Calculated properties

According to HSE06 ΔSCF on r2SCAN+rVV10 geometries, a surface Zr atom (bonded to 6 O, and to Br of the adsorbate; 0.8 Å below the adsorbate-free surface's top heavy atom) beside reacted Br2 (split into Br (on Zr) and Br (on O and Zr)) on bare m-ZrO2(-111) surface (adsorbate coverage of 0.75 per nm²) (remark: its lab check passed, but had no case like this; other products may be lower; less sure for a transition metal in a compound) has a Zr 3d5/2 binding energy shift relative to the substrate peak of -0.11 eV.